DFT results

Calculations on Hf substituting for Zr in ZrPd2Cu (space group Pmmn) (1 in 8) with DFT-PBEsol yield a substitution energy of -0.06 eV.
With PET-MAD-S 1.6 (machine-learned potential), we obtain for S_N (next to 2 Ge and 1 Hf) in HfGeN2O (space group Cm) (on 1 of 14 sublattice sites) a substitution energy of 0.13 eV.
With DFT (LDA), we obtain for Ge_C (site 3 of 5) in Nb2Si3C5 (space group P3m1) (on 1 of 20 sublattice sites) (remark: doubtful: it includes the strain energy of another functional's geometry) a substitution energy of 2.48 eV.
Calculations on Se substituting for S (next to 4 Ag and 2 Y) in CaYAgS3 (space group C2/m) (1 in 18) with DFT-PBEsol (remark: doubtful: it relaxed to a cell whose proportions differ from the given one's by over 8%) yield a substitution energy of 0.35 eV.